First-principles data

Formula; Symmetry; System; Functional; Remark; Result
ilmenite SnCdO3(0001); -; Cd-terminated, with 3 O beneath; DFT-r2SCAN; -; γ_surf 0.7 J/m^2
monoclinic ZrO2; P21/c; F on O's site next to La on Zr's site; DFT-r2SCAN; -; "complex binding energy (positive = bound) for F_O (q = +1) + La_Zr (q = 0) → (F_O–La_Zr) (q = +1) 0.26 eV; complex binding energy (positive = bound) for F_O (q = +1) + La_Zr (q = -1) → (F_O–La_Zr) (q = 0) 0.44 eV"
Ga2Te3; Cc; Ga on Te's site, site 4a at 0.13 0.42 0.36; DFT-HSE06; further charges may be stable; "(+1/−1) defect level above the top of the valence band 0.68 eV; (+1/−1) defect level below the bottom of the conduction band 0.67 eV"
Ta2FeSe5; Cmcm; -; r2SCAN+rVV10; -; calculated Eg (1L) 0.00 eV
2H-WSe2; P63/mmc; interstitial Zn, in the growth that favours it most; r2SCAN+rVV10 with HSE06 band edges; further charges may be stable; "defect formation energy of the +2 charge state for EF at the valence band edge 1.64 eV; defect formation energy of the +1 charge state for EF at the valence band edge 2.09 eV; defect formation energy of the 0 charge state for EF at the valence band edge 2.88 eV"
InScS3(010); Cmc21; S-terminated, with InS beneath, from the bulk band edges; r2SCAN+rVV10; -; CBM depth below vacuum 4.5 eV
K3Ge(OH)S3·H2O; P-1; substitutional Co impurity at the Ge site; r2SCAN with HSE06 band edges; -; "unpaired electron number in the q = +1 state 0.00; unpaired electron number in the q = 0 state 5; unpaired electron number in the q = -1 state 4; unpaired electron number in the q = -2 state 3"
Ca4CN4; Pnma; substitutional Li impurity at the Ca site, site 4c at 0.11 0.25 0.17; DFT-HSE06; further charges may be stable; "(+3/−1) defect level above the top of the valence band 0.64 eV; (+3/−1) defect level below the bottom of the conduction band 2.14 eV"
Cu3Ga3Te4Se2; C2; N on Te's site, site 4c at 0.08 0.25 0.56; r2SCAN+rVV10 with HSE06 band edges; -; "acceptor ionization energy (0/−1) 0.03 eV; (0/−1) defect level below the bottom of the conduction band 1.28 eV"
YB2C; Pbam; (010) surface, ending in B over B and C; DFT-r2SCAN; -; tensile surface stress τ averaged over in-plane directions 1.6 N/m
MoCa3O6(01-12); R-3; CaO2-terminated, with Ca beneath, from the bulk band edges; DFT-HSE06; -; ionization energy 5.6 eV
Ba2RhPdIn6; Immm; -; DFT-r2SCAN; -; "Rh–In nearest-neighbor distance 2.57 Å; Pd–In nearest-neighbor distance 2.59 Å; Ba–In nearest-neighbor distance 3.68 Å"